Within r2SCAN+U fit to orders, mean field, Cs3NiO5Se [P-1, #2] (transition: Curie) is found to have a mean-field Curie temperature from energy mapping of 19 K.